Computed values

## Ti3Sb2(PO4)6 [R3]
HSE06 results
calculated minimum direct energy gap: 3.86 eV
bandgap calculated with spin–orbit coupling (SOC): 3.85 eV
calculated lowest direct energy gap with spin–orbit effects: 3.86 eV